Calculated properties

| crystal | system | functional | remark | net AIM charge on the molecule [e] | internuclear distance of the longest bond in the molecule [Å] | displacement of the most displaced atom of the amorphous host [Å] | glass-network distortion energy ΔE_dist [eV] | residual strain energy E_strain after removing the gas [eV] |
|---|---|---|---|---|---|---|---|---|
| hydrogenated amorphous Si network (H12Si108) in which 10% of the atoms are H | one CH4 molecule, at one cell's bottleneck, centred 1 Å from the nearest atom of the undisturbed glass, closest contact H to Si 2.10 Å, at the transition state | r2SCAN+rVV10 | a learned potential made the glass; bonds of the glass change; what the saddle joins is unconfirmed; the barrier is only a lower bound for its path; one of the path's saddles is unconfirmed, so the barrier may be too low; a lower path may be missing | -0.19 | 1.168 | 3.57 | 3.84 | 0.20 |